Calculated properties

formula	symmetry	theory	V/N [Å³/atom]
Ca₄Sc₃N₅	Immm	r²SCAN	17
As₂Te	R3̄	HSE06+D3	24
Na₉Ho₈F₃₃	P1	r²SCAN	13
HOF	P2₁2₁2₁	r2SCAN+rVV10	9
MAX-phase V₂GaN	-	r²SCAN	12
CdIn2GeN4	Pmn21	r²SCAN	14
W₂ReC₃	P6̄2c	r²SCAN	10
Mo₈BS₁₆Br₃	R3	r2SCAN+rVV10	20
Cs₂Rb₄O	I4₁/acd	PBEsol	64
Lu2CN	R-3m	r²SCAN	14
ThWN₃	Pm3̄m	r²SCAN	13
GaSiP₂ON₅	P1	r²SCAN	12